## alpha-Zn2V2O7 [C2/c]
r²SCAN results
d_min(V–first shell): 1.667 Å
largest V–ligand distance in the first coordination shell: 1.773 Å

## Au₄V [C2/m]
GGA-PBEsol results
d_min(V–first shell): 2.819 Å
largest V–ligand distance in the first coordination shell: 2.866 Å

## V3SnO8 [P2]
r²SCAN results
d_min(V–first shell): 1.825 Å
largest V–ligand distance in the first coordination shell: 2.091 Å

## VNbTi₂O₈ [P2/m]
r²SCAN results
d_min(V–first shell): 1.993 Å
largest V–ligand distance in the first coordination shell: 2.005 Å

## CaV₂O₆ (calcium metavanadate) [C2/m]
r²SCAN results
d_min(V–first shell): 1.632 Å
largest V–ligand distance in the first coordination shell: 1.985 Å

## V₂W₂S₅Te₃ [Pm]
r²SCAN+D3(BJ) results
d_min(V–first shell): 2.306 Å
largest V–ligand distance in the first coordination shell: 2.387 Å